Simulation summary

GGA-PBEsol predicts that the band of the antisymmetric Si-C stretch of CH3 bonded to Si (mixed with the skeletal bend at Si bonded to two C, Cl and O; rock of CH3 bonded to Si; one mode per cell) at the reacting site after the step O-H* + SiMe3Cl → O-SiMe2Cl* + CH4 on α-cristobalite SiO2(101) with 4.9 single silanols per nm² (1.6 nm² cell) (remark: not checked against measurements; the product may have lower forms; rough, from few k-points) has an infrared intensity (per cell, summed over both in-plane directions) of 110 km/mol.

rev-vdW-DF2 predicts that the band of the bend of SiH bonded to three Si (2 modes per cell) at the reacting site before the step Si-H* + HfCl4 → Si-HfCl3* + HCl on Si(100)-(2×1), with one H on each dimer atom (1.2 nm² cell) (remark: not checked against measurements) has an infrared intensity (per cell, field normal to the surface) of 0.2 km/mol.

GGA-PBEsol predicts that the band of the O-H stretch of hydrogen-bonded OH2 bonded to Ga (the 5th highest in wavenumber of 5 such; one mode per cell) on GaN(0001) with Ga on-top site coverages θ(OH) = 0.75 and θ(H2O) = 0.25 (1.0 nm² cell) (remark: not checked against measurements; the slab has an unscreened polarization field) has an infrared intensity (per cell, field normal to the surface) of 2.1 km/mol.

GGA-PBEsol predicts that the band of the antisymmetric deformation of CH3 bonded to Si (2 modes per cell) at the reacting site after the step SiH3CH3(g) → SiH2CH3* + H* (at two bonded surface atoms (bare Ge and bare Ge)) on otherwise H-passivated (110) surface of Ge (1.4 nm² cell) (remark: not checked against measurements; the product may have lower forms) has an infrared intensity (per cell, field normal to the surface) of 2.0 km/mol.

GGA-PBEsol predicts that the band of the antisymmetric N-H stretch of weakly hydrogen-bonded NH2 bonded to Al and Hf (one mode per cell) at the reacting site after the step N-H* + Hf(NEtMe)4 → N-Hf(NEtMe)3* + HNEtMe on (NH2 + H)/AlN(10-10) at full coverage (one NH2 atop each surface Al, one H atop each surface N) (0.9 nm² cell) (remark: not checked against measurements; the product may have lower forms) has an infrared intensity (per cell, field normal to the surface) of 1.5 km/mol.

rev-vdW-DF2 gives the band of the in-plane vibration of H bonded to three Ru (2 modes per cell) at the reacting site before the step Br* + H* → HBr (earlier: HBr dissociates at a bond to H) on bare Ru(0001) (1.0 nm² cell) (remark: not checked against measurements) an infrared intensity (per cell, field normal to the surface) of 0.0 km/mol.

GGA-PBEsol predicts that the band of the antisymmetric C-H stretch of CH3 bonded to Si (6 modes per cell) at the reacting site after the step O-H* + SiMe3(NMe2) → O-SiMe3* + HNMe2 on HfO2(-111) (monoclinic, hydroxylated, terminal OH 2.3/nm², bridging OH 2.3/nm²) (1.3 nm² cell) (remark: not checked against measurements; the product may have lower forms; rough, from few k-points) has an infrared intensity (per cell, summed over both in-plane directions) of 25 km/mol.

rev-vdW-DF2 gives the band of the symmetric C-H stretch of CH3 bonded to N (mixed with the C-H stretch of CH3 bonded to N; 2 modes per cell) at the reacting site after the step N-H* + HfCp(NMe2)3 → N-Hf(C5H5)(NMe2)2* + HNMe2 on β-Si3N4(0001) with 6.0 NH2 and 6.0 NH per nm² (1.5 nm² cell) (remark: not checked against measurements; the product may have lower forms) an infrared intensity (per cell, field normal to the surface) of 100 km/mol.

GGA-PBEsol predicts that the band of the bend of OH bonded to Hf (mixed with the bend of OH bonded to two Al; one mode per cell) at the reacting site after the step O-HfCl3* + H2O → O-HfCl2(OH)* + HCl (earlier: HfCl4 binds at O-H and loses Cl as HCl) on hydroxylated alpha-Al2O3 (0001) carrying 15.3 × 10¹⁴ bridging OH/cm² (1.4 nm² cell) (remark: not checked against measurements; the product may have lower forms; less sure, as it couples to atoms that were held) has an infrared intensity (per cell, field normal to the surface) of 0.2 km/mol.